DFT results

- layered perovskite VSr2O4: DFT-PBEsol (remark: doubtful: it includes the strain energy of another functional's geometry) ΔHf -2.9 eV/atom
- GeSe2, (110)-oriented film, about 7 Å thick, with S for the outermost Se: DFT-PBEsol vacuum work function 4.9 eV
- (111)-oriented Pd surface, 11.2 Å film: DFT (LDA) mean density of states in a window of roughly ±0.2 eV centred on EF 2.213 states/eV per atom
- Al2In3P3As2 in Cm: DFT-PBEsol harmonic average of the effective mass of holes over crystal directions 0.175 mₑ